formula; symmetry; case; functional; remark; defect formation energy [eV]
Nb6Mo5Ge; C2/m; neutral Ge-on-Mo antisite (site 2 of 3), 24-atom cell, from the pure elements; HSE06; doubtful: it includes the strain energy of another functional's geometry; -0.4
Na3Ca2BiO6; No. 70; neutral missing Ca atom (v(Ca)), 24-site supercell, all Δμ = 0 relative to the elemental phases; PET-OMat-S (machine-learned potential); -; 9.0
LaYRu2Zn; No. 44; neutral antisite Ru on the La sublattice (Ru(La)), 30-site supercell, all Δμ = 0 relative to the elemental phases; r²SCAN; -; 2.6
Y2Cu3Zn4Al; P-4m2; neutral Al-on-Y antisite, 40-atom cell, from the pure elements; PET-OMat-S (machine-learned potential); -; 2.0
BaPtBiO6; No. 149; neutral missing O atom (v(O)), 27-site supercell, all Δμ = 0 relative to the elemental phases; optB86b-vdW; doubtful: it includes the strain energy of another functional's geometry; 1.4
Zr2Co2Al; No. 127; neutral antisite Al on the Zr sublattice (Al(Zr)), 30-site supercell, all Δμ = 0 relative to the elemental phases; r2SCAN+rVV10; doubtful: it includes the strain energy of another functional's geometry; 0.9
ZrNbMoIr; No. 216; neutral antisite Zr on the Ir sublattice (Zr(Ir)), 32-site supercell, all Δμ = 0 relative to the elemental phases; PBEsol; -; 2.1
Sr5Si2Bi; No. 140; neutral missing Si atom (v(Si)), 32-site supercell, all Δμ = 0 relative to the elemental phases; r²SCAN; -; 2.3
ZrNbAl4; F-43m; neutral Al vacancy, 24-atom cell, from the pure elements; PBEsol; -; 0.9
Mg2HgZn2S5; Cm; neutral S vacancy (next to 3 Mg and 1 Zn), 30-atom cell, from the pure elements; r²SCAN; doubtful: it includes the strain energy of another functional's geometry; 4.3
FrAsTeO6; P312; neutral O vacancy, 27-atom cell, from the pure elements; r2SCAN+D3(BJ); doubtful: the cell isn't fully relaxed; 2.3
Ca8N4Se; No. 119; neutral interstitial Se (Se(i)), 26-site supercell, all Δμ = 0 relative to the elemental phases; HSE06; doubtful: it includes the strain energy of another functional's geometry; -3.3